Calculated properties

In3 Pd4 Sb1 (Cmmm) was studied in PET-OMat-S (machine-learned potential), where its atomic volume equals 20 Å^3/atom.
Within hybrid DFT (HSE06), Au2 Ca1 Sn7 (I4/mmm) (uniaxially strained by +1.5% along [001]) is found to have an atomic volume of 26 Å^3/atom.
Within DFT (r2SCAN), Ag1 Cu1 Ga3 Ni3 (Pmm2) (under biaxial strain of -1.5% in the (100) plane) is found to have an atomic volume of 13 Å^3/atom.
Ta3 Ti2 W3 (Immm) (at 8 GPa) was studied in EAM (force field), where its atomic volume equals 16 Å^3/atom.
Within DFT (PBEsol), Ca1 In1 Zn3 (I4mm) (under biaxial strain of +1% in the (100) plane) is found to have an atomic volume of 20 Å^3/atom.
H6 Mg1 V1 (R-3m) was studied in DFT (r2SCAN), where its atomic volume equals 7 Å^3/atom.
PtNiAg2Al6 (Amm2) was studied in PET-OMat-S (machine-learned potential), where its atomic volume equals 15 Å^3/atom.
Pd3 Si4 Y2 Zn1 (P-4m2) was studied in DFT (r2SCAN), where its atomic volume equals 17 Å^3/atom.